Calculated properties

At the r2SCAN+rVV10 level, monoclinic ZrTmKSe4 (space group P2/c) shows a volume of 29.9 Å³ per atom.
At the r2SCAN level, orthorhombic SnCs2S3 (space group Cmcm) shows a volume of 34.2 Å³ per atom.